Simulation summary

monoclinic HfO2 (P21/c), Nb on Hf's site next to Y on Hf's site, charge 0; r²SCAN; O Bader charge (one atom, 0.6 Å from the defect center) -1.21 e; O Bader charge averaged over 2 atoms located 2.4 Å from the center of the defect -1.31 e; O Bader charge (one atom, 2.5 Å from the defect center) -1.31 e; O Bader charge (one atom, 2.8 Å from the defect center) -1.23 e; O Bader charge (one atom, 2.9 Å from the defect center) -1.34 e; Bader charge of one O atom 3.0 Å from the defect center (lower value of the 2 types at that distance) -1.36 e
hydroxylated (101) face of α-cristobalite SiO₂ with 4.9 OH nm⁻² present as single silanols, band of the bend of OH bonded to Si (mixed with the Si-O stretch of OH bonded to Si; motion of the slab's own bonds; the lower in wavenumber of 2 such; 3 modes per cell) at the reacting site after the step O-HfCl3* + glycol → O-HfCl2(OCH2CH2OH)* + HCl (earlier: HfCl4 binds at O-H and loses Cl as HCl), 1.6 nm² per periodic cell; r2SCAN+rVV10 (remark: such values missed their lab check in r2SCAN+rVV10; the product may have lower forms); ω_harm (lowest mode of the band) 847 1/cm; ω_harm (highest mode of the band) 903 1/cm; harmonic IR band position for out-of-plane polarization 891 1/cm; harmonic frequency for in-plane polarization 859 1/cm
amorphous In-Ga oxide (In:Ga = 3:1), O atom (bonded to 3 In and 1 Ga; 2.85 Å from the defect) at an O vacancy holding one H (charge -1; as H on metal; the missing O was bonded to 3 In and 1 Ga; nearest metals Ga at 1.7 Å, In at 1.9 Å, In at 2.4 Å, In at 2.5 Å and In at 3.6 Å); r²SCAN (remark: such values missed their lab check; a learned potential made the glass; it may ionize in a larger cell; metals trap two of the electrons, and in HSE06 such forms are almost never as stable as charge +1; the sign means little, as η is near 1); nuclear quadrupole coupling constant C_Q of ¹⁷O -2.56 MHz; electric-field-gradient (EFG) asymmetry η 0.90
amorphous Ga-Zn-O with Ga:Zn = 2:1, Zn atom (bonded to 5 O; to 4 O without the defect; 2.81 Å from the defect) at interstitial H (charge -1; as H on metal; nearest metals Ga at 1.6 Å, Ga at 2.7 Å, Zn at 2.8 Å, Zn at 3.0 Å and Ga at 3.0 Å); HSE06 on r2SCAN geometries (remark: such values missed their lab check; a learned potential made the glass; usually not the lowest form at this charge; includes a lasting rearrangement of the glass); zinc-67 quadrupolar coupling C_Q 27.3 MHz